{"compound": "Ba2SeS2", "space_group": "C2/m", "method": "GGA-PBEsol", "average volume per atom [Å³ per atom]": 29.9}
{"compound": "AlInPAs", "space_group": "Pmm2", "system": "+1.5% strain applied along the [001] axis", "method": "PET-MAD-S 1.6 (machine-learned potential)", "average volume per atom [Å³ per atom]": 24.3}